When SrFe<sub>3</sub>Ge<sub>2</sub> (P6<sub>3</sub>/mmc) is calculated with r²SCAN, the interband ε2 (0.5 eV) is 49, the interband ε2 (0.75 eV) is 26, the interband ε2 (1 eV) is 20, the interband ε2 (1.25 eV) is 16, the interband ε2 (1.5 eV) is 20 and the interband ε2 (2 eV) is 8.8.
We ran r²SCAN on ZrIrIn (P-62m) and found that its interband ε2 (3 eV) is 22 and its interband ε2 (5 eV) is 13.
We ran r²SCAN on Hf<sub>3</sub>ZnIn<sub>2</sub> (P4/mmm) and found that its interband ε2 (0.5 eV) is 73, its interband ε2 (0.75 eV) is 51, its interband ε2 (1 eV) is 33, its interband ε2 (1.25 eV) is 21, its interband ε2 (1.5 eV) is 20 and its interband ε2 (2 eV) is 16.
When Zr<sub>6</sub>ZnTe<sub>2</sub> (P-62m) is calculated with r²SCAN, the interband ε2 (3 eV) is 15 and the interband ε2 (5 eV) is 8.5.
When Ca2Ir7Al12 (P-6) is calculated with r²SCAN, the interband ε2 (3 eV) is 11 and the interband ε2 (5 eV) is 8.5.
We ran r²SCAN on ZrNiPdAl<sub>5</sub> (I4mm) and found that its interband ε2 (3 eV) is 17 and its interband ε2 (5 eV) is 11.
When LaGaGe<sub>2</sub> (P4/mmm) is calculated with r²SCAN, the interband ε2 (3 eV) is 12 and the interband ε2 (5 eV) is 5.9.
When CaSi (calcium monosilicide) (Cmcm) is calculated with r²SCAN, the interband ε2 (0.5 eV) is 14, the interband ε2 (0.75 eV) is 11, the interband ε2 (1 eV) is 7.4, the interband ε2 (1.25 eV) is 4.9, the interband ε2 (1.5 eV) is 5.0 and the interband ε2 (2 eV) is 9.5.
We ran r²SCAN on YRuGe (I4/mmm) and found that its interband ε2 (3 eV) is 11 and its interband ε2 (5 eV) is 11.
We ran r²SCAN on Hf<sub>4</sub>Mn (I4/m) and found that its interband ε2 (0.5 eV) is 65, its interband ε2 (0.75 eV) is 47, its interband ε2 (1 eV) is 39, its interband ε2 (1.25 eV) is 23, its interband ε2 (1.5 eV) is 26 and its interband ε2 (2 eV) is 20.
When ScPd<sub>6</sub>Ge (Amm2) is calculated with r²SCAN, the interband ε2 (3 eV) is 14 and the interband ε2 (5 eV) is 7.7.
We ran r²SCAN on Sr<sub>2</sub>Ir<sub>2</sub>Si (C2/c) and found that its interband ε2 (0.5 eV) is 22, its interband ε2 (0.75 eV) is 28, its interband ε2 (1 eV) is 21, its interband ε2 (1.25 eV) is 18, its interband ε2 (1.5 eV) is 17 and its interband ε2 (2 eV) is 15.
We ran r²SCAN on LaY<sub>3</sub>Rh<sub>4</sub> (R-3m) and found that its interband ε2 (3 eV) is 11 and its interband ε2 (5 eV) is 8.2.
We ran r²SCAN on BaIr<sub>2</sub>Al<sub>5</sub> (Immm) and found that its interband ε2 (0.5 eV) is 36, its interband ε2 (0.75 eV) is 23, its interband ε2 (1 eV) is 24, its interband ε2 (1.25 eV) is 22, its interband ε2 (1.5 eV) is 16 and its interband ε2 (2 eV) is 9.6.
We ran r²SCAN on La<sub>2</sub>Ni<sub>4</sub>CuAs<sub>3</sub> (P-4m2) and found that its interband ε2 (3 eV) is 9.6 and its interband ε2 (5 eV) is 7.8.
When Ca<sub>3</sub>Ga<sub>2</sub>Ge<sub>3</sub> (Cmcm) is calculated with r²SCAN, the interband ε2 (0.5 eV) is 29, the interband ε2 (0.75 eV) is 25, the interband ε2 (1 eV) is 18, the interband ε2 (1.25 eV) is 9.3, the interband ε2 (1.5 eV) is 10 and the interband ε2 (2 eV) is 15.